{"formula": "Janus PtSSe", "case": "P_S center, 1/9 substitution", "xc": "PBE+D3(BJ)", "a-axis lattice constant [Å]": 3.679, "lattice parameter c [Å]": 4.677, "avg. dopant–NN distance (3 neighbors) [Å]": 2.420, "ΔV_atom/V_atom [%]": -0.745}
{"formula": "InGa5Se4S2", "case": "sheet", "xc": "SevenNet-l3i5 (machine-learned potential)", "E_mix (reference: In3Se2S and Ga3Se2S sheets of the same type) [meV/atom]": 11.68}
{"formula": "Hf3ZrO8", "sg": "I-42m", "case": "neutral O vacancy (next to 2 Hf), 24-atom cell", "xc": "GGA-PBEsol", "largest atomic shift in the host crystal [Å]": 0.106}
{"formula": "rhombohedral SnGeSTe", "sg": "R3m, no. 160", "case": "Va_Te⁰ center, 28-atom supercell, elemental reference states", "xc": "GGA-PBEsol", "formation enthalpy [eV]": 1.9}
{"formula": "dhcp Co", "case": "(0001) facet, film 4.0 angstroms in thickness", "expt.": "Co (Fm-3m): mean surface energy = 2.282 J/m² (high temperature, near melting point)", "xc": "GGA-PBE", "surface energy [J m-2]": 2.1}
{"formula": "triclinic InGa3Al4N8", "sg": "P1, no. 1", "xc": "GGA-PBE", "average nearest-neighbor distance around In (CN = 4) [Å]": 2.115}
{"formula": "orthorhombic BaTiO3", "sg": "Pmm2, no. 25", "case": "Va_Ti⁰ center, +1.5% biaxial (100) strain, 30-atom supercell, elemental reference states", "xc": "GGA-PBEsol", "formation enthalpy [eV]": 14.6}
{"formula": "tetragonal HfZrO4", "sg": "P-4m2, no. 115", "case": "+2.4% biaxial strain in the (001) plane", "xc": "optB86b-vdW", "theoretical widest gap in the density of states around EF [eV]": 3.819, "theoretical energy of the lowest unoccupied state relative to the highest occupied state [eV]": 3.819}
{"formula": "cubic AlRe3", "sg": "Fm-3m, no. 225", "xc": "GGA-PBEsol", "a-axis lattice constant [Å]": 6.116, "crystallographic density Dx [g/cm³]": 17.01, "⟨dNN⟩ [Å]": 2.648, "average nearest-neighbor distance around Re (CN = 8) [Å]": 2.648}
{"formula": "monoclinic Pb4SSe2Te", "sg": "C2/m, no. 12", "xc": "MACE-MPA-0 (machine-learned potential)", "remark": "without LO-TO splitting", "maximum zone-center phonon frequency (no LO-TO splitting) [cm⁻¹]": 164}
{"formula": "orthorhombic Al2NP", "sg": "C222, no. 21", "case": "Se_P center, 1 in every 8, with +0.8% equibiaxial strain parallel to (110) in the ordered crystal's frame", "xc": "GGA-PBE", "a-axis lattice constant [Å]": 4.934, "b-axis length [Å]": 4.993, "lattice parameter c [Å]": 4.954, "avg. dopant–NN distance (4 neighbors) [Å]": 2.435, "ΔV_atom/V_atom [%]": 0.331}
{"formula": "IrO2", "sg": "P42/mnm", "case": "(100) surface, 4.5 Å film", "xc": "GGA-PBE", "workfunction [eV]": 6.0}
{"formula": "monoclinic NaInSeTe", "sg": "C2/m, no. 12", "case": "(100) facet, film 8.0 angstroms in thickness", "xc": "GGA-PBEsol", "VBM depth below vacuum [eV]": 5.8}
{"formula": "tetragonal K2Ag2SeTe", "sg": "P4mm, no. 99", "case": "K_i⁰ center, 24-atom supercell, elemental reference states", "xc": "GGA-PBEsol", "formation enthalpy [eV]": 1.6}
{"formula": "Cu3Sn", "sg": "P63/mmc", "case": "(0001) surface, 6.3 Å film", "xc": "GGA-PBEsol", "remark": "doubtful: the k-mesh, or the interpolation on it, may be too coarse", "density of states within about 0.2 eV of the Fermi energy [states/eV per atom]": 0.391}
{"formula": "trigonal ZrSiC2", "sg": "P3m1, no. 156", "case": "Va_Zr⁰ center (site 2 of 3), 36-atom supercell, elemental reference states", "xc": "r2SCAN+rVV10", "remark": "doubtful: it includes the strain energy of another functional's geometry", "formation enthalpy [eV]": 8.3}
{"formula": "spinel Ni2GeO4", "xc": "r2SCAN meta-GGA", "remark": "doubtful: it includes the strain energy of another functional's geometry", "formation energy per atom [eV atom⁻¹]": -1.5}
{"formula": "beta-Ge3N4", "case": "(0001) facet, film 7.8 angstroms in thickness", "xc": "WC", "VBM depth below vacuum [eV]": 5.9}
{"formula": "YAuPb", "sg": "F-43m", "case": "(110) surface, 9.5 Å film", "xc": "revPBE", "workfunction [eV]": 3.6}
{"formula": "TaTe2", "sg": "P63/mmc", "case": "sheet, 3 layers", "xc": "LDA (VWN)", "density of states within about 0.2 eV of the Fermi energy [states/eV per atom]": 0.843}
{"formula": "monoclinic Na4PdPtAs4", "sg": "C2/m, no. 12", "xc": "PW91", "remark": "doubtful", "density of states within about 0.2 eV of the Fermi energy [states/eV per atom]": 0.132}
{"formula": "InGa2P2As", "sg": "Imm2", "case": "(100) surface, 6.1 Å film", "xc": "GGA-PBE", "conduction band minimum below the vacuum level [eV]": 4.6}
{"formula": "M-type LuTaO4", "sg": "C2/c, no. 15", "case": "(010) facet, film 16.3 angstroms in thickness", "xc": "GGA-PBE", "conduction band minimum below the vacuum level [eV]": 3.7}
{"formula": "Ga4TeSeS2", "case": "sheet", "xc": "GGA-PBE", "remark": "doubtful", "VBM depth below vacuum [eV]": 5.4}
{"formula": "trigonal HfMoCN", "sg": "P3, no. 143", "case": "Mo_Hf⁰ center (3-fold site), 36-atom supercell", "xc": "GGA-PBE", "density of states within about 0.4 eV of the Fermi energy [states/eV per atom]": 0.280}
{"formula": "fcc Ni", "case": "(311) facet, film 14.5 angstroms in thickness", "xc": "GGA-PBE", "net magnetization [μB/atom]": 0.6}
{"formula": "Cd3SSeTe", "sg": "P3m1", "case": "neutral Te-on-S antisite, 24-atom cell, from the pure elements", "xc": "GGA-PBE", "formation enthalpy [eV]": 0.3}
{"formula": "orthorhombic WMoTe4", "sg": "Pmma, no. 51", "case": "nanosheet, 1 layer thick", "xc": "LDA (VWN)", "mh* (harmonic average over directions) [mₑ]": 0.550}
{"formula": "monoclinic ScAlN2", "sg": "Cm, no. 8", "case": "Va_Sc⁰ center (site 2 of 3), 36-atom supercell", "xc": "r2SCAN meta-GGA", "total magnetic moment per cell [μ_B]": 1, "largest on-site spin moment [μ_B]": 0.462}
{"formula": "trigonal HgZnSe2", "sg": "P3m1, no. 156", "xc": "HSE06 hybrid DFT", "theoretical smallest direct gap [eV]": 0.761}
{"formula": "K", "case": "(0001) film, about 8 Å thick, with Na for the outermost K", "xc": "PBE+SOC", "workfunction [eV]": 2.7}
{"formula": "Ga6Te4SeS", "case": "sheet", "xc": "r2SCAN meta-GGA", "E_mix (reference: Ga3Te2Se and Ga3Te2S sheets of the same type) [meV/atom]": 0.331}